Computed values

Formula	Case	Theory	Remark	Pd 3d5/2 ionization potential (IP, relative to vacuum, aligned to one experimental line) [eV]
gaseous bis(hexafluoroacetylacetonato)palladium (Pd(hfac)2)	Pd atom (bonded to 4 O), isolated, in vacuum	HSE06 ΔSCF on r2SCAN+rVV10 geometries	its lab check passed, but lacked some of these elements; its calibration, in a metal, may not carry over; functionals disagree widely; less sure for a transition metal in a compound	345.55